unsupported 6-cation-layer (100) slab cleaved from ferroelectric o-ZrO2 (Pca21), polar axis c, 1×2 cell, bare, doped with 1 Ta for Zr and 1 N for O per 51 Å² cell, dopants in the middle layers | one-shot HSE06 on r²SCAN+rVV10 orbitals and geometries (remark: not checked against measurements; the doped film is only metastable) | ΔE_sol for host + monoclinic TaON → doped host + monoclinic ZrO2 0.503 eV per Ta
gaseous BMe3(SMe2)⁺, doublet, cation of: (dimethyl sulfide)trimethylboron | ωB97X-D3(BJ) | Hirshfeld charge on B 0.12 e | lowest net Hirshfeld charge of an individual CH₃ ligand 0.00 e | maximum Hirshfeld charge on a single methyl ligand 0.26 e | Hirshfeld partial charge on the dimethyl sulfide ligand 0.61 e | integrated spin density on the B atom (Hirshfeld partitioning) 0.15 | Hirshfeld spin population per methyl ligand (minimum value) 0.07
RhSi (Pnma, no. 62), S in an interstitial position, minimum-energy S site, neighbors: 1 Si and 3 Rh, Si dislodged from host lattice sites, H2S precursor giving off H2 | RPBE on rescaled r²SCAN geometries (remark: not checked against measurements) | energy of solution ΔE_sol (ZPE not included) 3.95 eV | solution energy E_sol with r²SCAN ZPE 3.90 eV
TaSi2 (P6_222, no. 180), O interstitial migration | r²SCAN+rVV10 on rescaled r²SCAN geometries (remark: not checked against measurements; reaching this path from the most stable site may cost more) | migration energy for three-dimensional diffusion excluding zero-point energy 0.70 eV | energy barrier to diffusion in 3D with zero-point vibrational energy from r2SCAN 0.69 eV
gas-phase abstraction by CH3 from Rh(EtCp)(CO)2 giving Rh(cyclo[C(CH2CH2)CHCHCHCH])(CO)2 and CH4 | ωB97M-V//ωB97X-D3(BJ) (remark: this method missed its lab check on activation energies) | enthalpy of activation at 298 K (doublet pathway, from separated reactants) 53.7 kJ/mol
subsurface P interstitial at the Si-terminated IrSi(011) surface, axes b < a < c, 1.3 P atoms/nm², most stable site 2.15 to 4.3 Å deep | rev-vdW-DF2 (remark: a whole plane shifted sideways, so it may depend on the slab's size) | signed vertical distance of P above the clean slab's top atoms -4.30 Å | P–Si nearest-neighbour distance 2.18 Å | P–Ir nearest-neighbour distance 2.22 Å | net charge on phosphorus (Bader partitioning) -0.12 e
ferroelectric Pca2_1 Hf0.5Zr0.5O2(001) film sandwiched between W(110) electrodes under short-circuit conditions, 8-cation-plane ordered-alloy film, bcc W electrodes strained to the film's in-plane lattice, abrupt monodomain model, P referenced to cubic fluorite, top electrode's interfacial plane replaced by Ru, polarization directed toward the top interface | TASK on r²SCAN+rVV10 geometries (remark: not checked against measurements; an electrode reconstructed) | internal electric field along the film normal (positive along the polarization) 5.2 MV/cm
CH3CH2OH* dissociation to CH3CHOH* + H* on CO/Ir(111) with 7.8 CO species/nm², slab cell with a surface area of 1.03 nm² | harmonic transition-state theory on rev-vdW-DF2 (remark: this method missed its lab check on clean surfaces' barriers; the layer rearranges into a higher form than its reference, and a lower one may exist) | log10(k1/s⁻¹), forward step, T = 200 °C 2.5 | log10(k1/s⁻¹), forward step, T = 300 °C 4.3 | log10(k1/s⁻¹), forward step, T = 400 °C 5.5 | log10 of the backward rate constant in site⁻¹ s⁻¹ at 300 °C and unit coverages 6.0 | log10(reaction probability per collision from the gas) at 300 °C, site blocking by the layer ignored -8.6
α-cristobalite SiO2(101) with 4.9 single silanols per nm², band of the Si-O stretch of OH bonded to Si (mixed with the bend of OH bonded to Si; motion of the slab's own bonds; 5 modes per cell) at the reacting site before the step O-H* + Ru(EtCp)(dmpd) → O-Ru(dmpd)* + EtCpH (dmpd = 2,4-dimethylpentadienyl), 1.6 nm² cell | r²SCAN+rVV10 (remark: not checked against measurements) | per-cell infrared absorption intensity for light polarized normal to the surface 370 km/mol
non-crystalline In–Ga–Zn oxide with [In]:[Ga]:[Zn] = 1:2:1, O atom (neighbours Ga at 1.85 Å (which has 5 O), Zn at 1.94 Å (4 O), In at 2.27 Å (5 O)), sample 6, generated by quenching, no defect introduced, smeared by 1 eV, energy axis anchored to the peak position measured for ZnO | r²SCAN with a full core hole (remark: such values missed their lab check; a learned potential made the glass) | X-ray absorption onset E_onset at the O K edge (0.25 Mb criterion) 531.65 eV | center of gravity of the O K-edge absorption from 528 to 548 eV 538.12 eV | energy of the 1st of 2 peaks in the oxygen K-edge X-ray absorption spectrum 534.3 eV | O K-edge NEXAFS peak energy (2nd peak out of 2) 536.0 eV
alpha-Al2O3, Zn at the Al position adjacent to Zn at the Al position, charge -1, spin 1/2, about C1 symmetry, nucleus: O with 3 Al at 1.82 to 1.92 Å and 1 Zn at 1.95 Å, 2.65 Å from the atom with the most spin | DD-PBE0 on HSE06 geometries (remark: HSE06, which gave the structure, may spread the hole too far) | Fermi contact hyperfine coupling a_iso of ¹⁷O -5.23 MHz | electron–nuclear dipolar coupling constant T for ¹⁷O (A∥ = A_iso + 2T) -5.80 MHz | ¹⁷O nuclear quadrupole coupling e²Qq/h 2.41 MHz | local spin population from Voronoi analysis 0.030 electrons
reaction Hf(CH3O)(MeCp)2(CH2)* → Hf(CH3O)(MeCp)2* + CH2* on Si-terminated HfSi(210) (axes b < c < a) | harmonic transition-state theory on rev-vdW-DF2 (remark: this method missed its lab check on barriers) | log10(k1/s⁻¹), forward step, T = 200 °C 1.7 | log10(k1/s⁻¹), forward step, T = 300 °C 3.7 | log10(k1/s⁻¹), forward step, T = 400 °C 5.1 | log10 of the backward rate constant in site⁻¹ s⁻¹ at 300 °C and unit coverages 2.4
hydroxylated anatase TiO2(001), with 4.7 terminal OH per nm², surface Ti atom (bonded to 5 O, and to Cl of the adsorbate; 1.6 Å below the adsorbate-free surface's top heavy atom; one of 3 alike) beside intact adsorbed ZrCl4, coverage 0.78 per nm² | PBEsol ΔSCF on r²SCAN+rVV10 geometries (remark: its lab check passed, but had no case like this; the real surface's full reconstruction is left out; its calibration, in a metal, may not carry over; less sure, as electrons probably drifted into a level that the hole pulls down; less sure for a transition metal in a compound) | Ti 2p3/2 binding energy (referenced to the vacuum level of the adsorbate-free surface, calibrated to one measured line) 462.87 eV
the aqueous cleavage of the In-O bond of In(OH)F(H2O)-OIn(OH)2(H2O) (a cluster model of In2O3) by water, 3 further explicit waters, in pure water, hydrolysis | ωB97M-V/C-PCM//B3LYP-D4 (remark: this method missed its lab check; the metal has fewer neighbors than in many solids, so may react far more easily than its film; the metal may hold too few waters; ωB97M-V's barriers on metals are below measured ones; forms with a further bridge, which can be much lower, were left out) | ΔG‡(25 °C, largest rise from reactants or any earlier minimum) 39.1 kJ/mol | log10(k_Eyring/s⁻¹) per bond at 25 °C in pure water 5.9
ZrB2 (P6/mmm, no. 191), Zn diffusion by exchange with a vacancy, occupying the Zr lattice site, associated with a missing Zr atom | RPBE on r²SCAN geometries (remark: not checked against measurements; may not be converged with the cell's size) | solute–vacancy binding energy (positive = attractive) -0.15 eV
cubic Y2O3, F at the O position adjacent to Hf at the Y position, charge -1, spin 1/2, on the Y site with 6 O at a mean 2.28 Å, about C1 symmetry, nucleus: O with 4 Y at 2.23 to 2.28 Å, 4.06 Å from the atom with the most spin | DD-PBE0 on HSE06 geometries | Fermi contact hyperfine coupling a_iso of ¹⁷O -14.4 MHz | electron–nuclear dipolar coupling constant T for ¹⁷O (A∥ = A_iso + 2T) -3.37 MHz | ¹⁷O nuclear quadrupole coupling e²Qq/h -0.83 MHz | local spin population from Voronoi analysis 0.062 electrons
A-type La2O3, F at the O position adjacent to Y at the La position, lowest-energy configuration for each charge state | DFT-HSE06 (remark: not checked against measurements) | relaxation volume in charge state +1 with the Fermi level at the valence band maximum -3.5 Å3 | charge-state +1 relaxation volume, Fermi level pinned to the conduction band edge -2.7 Å3 | ∂E^f/∂ε_biax, (001) plane, tensile ε > 0, q = +1, EF = VBM 39 meV/% | dE_f/dε for uniaxial stress ∥ [100] (ε > 0 in tension, q = +1, EF = E_VBM, min. over orientations) 3 meV/% | max ∂E_form/∂ε for [100] uniaxial stress, tension positive, maximum taken over orientations, charge state q = +1, εF = VBM 14 meV/%
reaction Ru(CH2CHCHCH2)(PhEt)* → Ru(CH2CHCHCH2)* + PhEt* on Ru(0001) precovered with 3.8 NH per nm², 1.59 nm² cell, PhEt: ethylbenzene | r²SCAN+rVV10//rev-vdW-DF2 (remark: the same calculation in rev-vdW-DF2 missed its lab check on clean surfaces' barriers; a bond is so stretched that an adsorbate may be little more than its pieces) | reaction barrier measured from the adsorbed reactant 0.27 eV
unmodified AlN (10-10) surface, ordered monolayer of the thiol C7H8S (R-SH → RS* + H*, R = benzyl, H* on a surface anion), 4.32 molecules/nm², 2 per cell | rev-vdW-DF2 (remark: this kind of calculation missed its lab check; such tilts were far too large) | average tail tilt angle from the surface normal 18 deg
TiSi2 (Fddd), free-standing 0.87 nm thick (111) film, with a the shortest axis and c the longest, 14 atomic layers, both faces Si-terminated and cut 0.28 Å above the next Si layer, with 4.4 H atoms/nm² adsorbed in an ordered layer on the top face, 300 K, current along [10-1] | DFT-r2SCAN (remark: not checked against measurements) | ballistic conductance per unit width at E − EF = -0.2 eV 4.42 G₀/nm | ballistic conductance per unit width at E − EF = -0.1 eV 4.03 G₀/nm | ballistic conductance per unit width at E − EF = +0.1 eV 3.81 G₀/nm | ballistic conductance per unit width at E − EF = +0.2 eV 3.43 G₀/nm
(Li, V) co-doped layered hexagonal AlN with 8.33% Li and 8.33% V on the cation sites, layers held flat, stress-free, Al40Li4V4N48 SQS supercell, one configuration | r²SCAN+rVV10 | average effective coordination number of N 4.5 | average bond length of N 1.937 Å
Mo(110), with half a layer of O in threefold hollows (2×1), C atom (in C8H21N2Si; bonded to 3 H and C; one of 6 alike) of reacted SiH2(NHtBu)2 (split into C8H21N2Si (on O) and H (on Mo)), coverage 0.55 per nm² | r²SCAN ΔSCF on r²SCAN+rVV10 geometries (remark: not checked against measurements; other products may be lower) | core-level C 1s binding-energy shift (relative to C bonded to 3 H and C in gaseous SiH2(NHtBu)2, after adding the adsorbate-free surface's work function) -0.45 eV | initial-state part of the C 1s shift (relative to C bonded to 3 H and C in gaseous SiH2(NHtBu)2, after adding the adsorbate-free surface's work function) 1.04 eV | final-state (screening) part of the C 1s shift (relative to C bonded to 3 H and C in gaseous SiH2(NHtBu)2, after adding the adsorbate-free surface's work function) -1.49 eV
wurtzite Al0.67Sc0.33N(0001) film sandwiched between two Mo(110) electrodes under short-circuit boundary conditions, 8 cation planes thick, ordered alloy with zigzag chains of the rarer cation, bcc Mo strained to fit the film, abrupt single-domain model, with Al in place of the metal of the electrode's first plane at its top interface, polarized away from the top interface | r²SCAN+rVV10 (remark: not checked against measurements; an electrode reconstructed) | polarization along the film normal for the mid-film geometry at zero electric field, with respect to the layered hexagonal structure 111.2 μC/cm2 | electric displacement field at the center of the film 113.3 μC/cm2 | through-thickness strain in the middle of the film relative to bulk strained to the same in-plane lattice 0.5 %
monoclinic HfO2 (P2_1/c, no. 14), Sr at the Hf position adjacent to a vacant O site, O site, CN = 3 (Hf), d_avg = 2.08 Å, M = 0 μB (q = 0), 1 μB (q = -1) | HISS (remark: such values missed their lab check) | Franck–Condon shift dFC in charge state 0, from the geometry of charge state -1 1.41 eV | Huang–Rhys factor in charge state 0, starting from the geometry of charge state -1 45 | effective vibrational energy ħΩ of the charge 0 state along the 0/-1 configuration coordinate 27 meV | Franck–Condon shift dFC in charge state -1, from the geometry of charge state 0 1.46 eV | Huang–Rhys factor in charge state -1, starting from the geometry of charge state 0 43 | effective vibrational energy ħΩ of the charge -1 state along the 0/-1 configuration coordinate 29 meV